Q: What does WC give for Fe3Al2Si [P-3m1]?
A: The density of states within about 0.2 eV of the Fermi energy is 1.017 states/eV per atom and the maximum site-projected spin moment is 0.000 μ_B.